Mo(110) slab with a p(2×1) array of O adatoms in threefold-coordinated hollows (½ monolayer), surface Mo atom (bonded to O and 10 Mo, and to O and C of the adsorbate; 1.1 Å below the adsorbate-free surface's top heavy atom) beside intact adsorbed Mo(CO)6, adsorbed at a surface density of 0.89 × 10¹⁴ per cm² by r2SCAN+rVV10 (remark: at best metastable, as a reacted form is lower) -> Mo–O bond length 2.07 Å, minimum bond distance r_min(Mo–Mo) 2.61 Å, largest bonded Mo–Mo distance 3.17 Å, surface–adsorbate Mo–O bond length 2.20 Å, surface–adsorbate Mo–C bond length 2.43 Å